crystal; system; functional; remark; adsorbate-induced shift in the spin moment of the FM slab [μB per molecule]
bare Co(0001) substrate; ordered monolayer of the alcohol C10H5F17O (R-OH → RO* + ½ H2, R = 1H,1H,2H,2H-perfluorodecyl), surface density 3.17 molecules per nm², 1 in each cell; r2SCAN+rVV10 on rev-vdW-DF2 geometries; "not checked against measurements; uncertain by about 0.2 μB"; 0.6